DFT (PBEsol) predicts that tetragonal Hf3ZrO8 in P-4m2, no. 115 (at 6 GPa) has a volume of 10.6 Å³/atom.